First-principles data

amorphous SiO2 with 4.1 × 10¹⁴ F atoms/cm², etch step (*O)2SiF2 + NF3(g) → (*O)SiF3 + *ONF2 (NF3 breaking the Si-O back bond), 1.45 nm² slab cell, reaction at the Si with starting bonds of 1.56 and 1.58 Å to F and 1.60 and 1.61 Å to O, of which the 1.61 Å one is cleaved by HSE06-D3(BJ)//r²SCAN+rVV10 with a ωB97M-V cluster correction (remark: not checked against measurements; one patch of a glass that a learned potential made; one site of one small amorphous model; the surface is metastable, as it has a lower form) => energy of adsorption before reaction (negative = favourable) -0.20 eV, relative energy of the product (separated reactants = 0) -0.25 eV
bare GaN(10-10), reaction ZnEt2 → ZnEt* + Et* (dissociative adsorption), slab area 0.99 nm² per cell by RPBE//r²SCAN+rVV10 (remark: not checked against measurements; crowded by its periodic images) => pre-reaction adsorption energy (negative = energetically favorable) -0.02 eV
otherwise H-covered 4H-SiC(11-20), reaction H(g) + F* → HF(g) (abstraction by a radical) at a surface Si atom, H* on an C next to the site, 1.07 nm² cell by HSE06-D3(BJ)//r²SCAN+rVV10 (remark: not checked against measurements) => ΔE_ads before reaction (negative if bound) -0.03 eV, reaction energy ΔE, separated reactants → separated products 0.70 eV, E_rxn with the gaseous product still adsorbed, relative to the separated reactants 0.39 eV, E_des of the gaseous product 0.32 eV
hydroxylated m-HfO2(-111) (2.3 terminal OH nm⁻², 2.3 bridging OH nm⁻²), reaction O-Co(C5H5)* + H2O → O-Co(OH)* + CpH (co-reactant's ligand exchange; following O-H* + CoCp2 → O-Co(C5H5)* + CpH; the grafted Co is bonded to two O of the surface), periodic surface cell, 1.31 nm² by r²SCAN+rVV10 (remark: not checked against measurements) => ΔE_ads before reaction (negative if bound) -1.35 eV, reaction energy ΔE, separated reactants → separated products 0.58 eV, E_rxn with the gaseous product still adsorbed, relative to the separated reactants -0.93 eV, E_des of the gaseous product 1.51 eV
Cl-covered Ge(001)-2×1, reaction Ge2H6(g) + Cl* → GeH3* + GeH3Cl(g) (exchange with a surface group; the two bonds swap partners) at a surface Sn atom next to Ge, 2.56 nm² cell by ωB97M-V//r²SCAN+rVV10 (remark: not checked against measurements) => ΔE_ads before reaction (negative if bound) -0.46 eV
clean GaAs(110), reaction AlMe3 → AlMe2* + Me* (dissociative adsorption), periodic surface cell, 1.35 nm² by r²SCAN+rVV10 (remark: not checked against measurements) => ΔE_ads before reaction (negative if bound) -1.24 eV, product energy referenced to the separated reactants -1.32 eV, product energy referenced to the separated reactants, at the energetically preferred site found -1.42 eV
clean Cu(100), reaction H2O → OH* + H* (dissociative adsorption), periodic surface cell, 1.01 nm² by r²SCAN+rVV10 (remark: not checked against measurements) => ΔE_ads before reaction (negative if bound) -0.49 eV, product energy referenced to the separated reactants -0.66 eV, product energy referenced to the separated reactants, at the energetically preferred site found -0.81 eV
ScF3(100) at its fivefold site, ligand transfer F* + Al(C2H5)3 → C2H5* + AlF(C2H5)2, which hands C2H5 to a top Sc atom (originally bonded to 5 F), 1.62 nm^2 surface supercell by ωB97M-V//r²SCAN+rVV10 (remark: not checked against measurements) => adsorption energy of the reactant in the initial state, negative when bound -2.13 eV, energy change from the separated reactants to the products as adsorbed, desorption not included -1.06 eV, energy change of reaction at infinite separation of reactants and products, using the lowest-energy form of the surface found 0.71 eV
amorphous AlOF (a-AlOF), ligand transfer F* + NbCl5 → Cl* + NbFCl4, which hands Cl to a top Al atom (originally bonded to 4 F and 2 O), 1.39 nm^2 surface supercell by HSE06-D3(BJ)//r²SCAN+rVV10 (remark: not checked against measurements; one site of one small amorphous model; the starting site has a lower form) => adsorption energy of the reactant in the initial state, negative when bound -1.65 eV, overall reaction energy, separated reactants to separated products 0.05 eV, energy change from the separated reactants to the products as adsorbed, desorption not included -0.29 eV, desorption energy (E_des) of the gas-phase product 0.34 eV
Si(100)-2×1 with both atoms of every dimer capped by a single H, reaction Si-H* + CoCp(CO)2 → Si-Co(CO)2* + CpH (ligand exchange on a hydrogen-ended surface), periodic surface cell, 1.18 nm² by HSE06-D3(BJ)//r²SCAN+rVV10 with a ωB97M-V cluster correction (remark: not checked against measurements) => ΔE_ads before reaction (negative if bound) -0.47 eV, reaction energy ΔE, separated reactants → separated products 0.64 eV, E_rxn with the gaseous product still adsorbed, relative to the separated reactants -0.47 eV, E_des of the gaseous product 1.11 eV
β-Si3N4(0001) terminated with 6.0 NH2 and 6.0 NH groups per nm², reaction N-SiI3* + NH3 → N-SiI2(NH2)* + HI (co-reactant's ligand exchange; following N-H* + SiI4 → N-SiI3* + HI; the grafted Si is bonded to one NH of the surface), slab area 1.50 nm² per cell by r²SCAN+rVV10 (remark: not checked against measurements) => pre-reaction adsorption energy (negative = energetically favorable) -0.52 eV, overall reaction energy ΔE (isolated reactants → isolated products) 0.12 eV, overall reaction energy at the most favourable site found (isolated reactants → isolated products) 0.02 eV, net energy change for adsorption plus surface reaction, starting from separated reactants and excluding product desorption -0.22 eV, desorption energy E_des of the gaseous product 0.34 eV
(01-12) surface of α-AlF3 at its hexacoordinate site, ligand transfer F* + Si(CH3)3(NMe2) → NMe2* + SiF(CH3)3, which hands NMe2 to a top Al atom (originally bonded to 6 F), 1.92 nm^2 surface supercell by HSE06-D3(BJ)//r²SCAN+rVV10 (remark: not checked against measurements) => adsorption energy of the reactant in the initial state, negative when bound -1.34 eV, overall reaction energy, separated reactants to separated products 0.28 eV, energy change from the separated reactants to the products as adsorbed, desorption not included -1.26 eV, desorption energy (E_des) of the gas-phase product 1.55 eV, energy change of reaction at infinite separation of reactants and products, using the lowest-energy form of the surface found 0.11 eV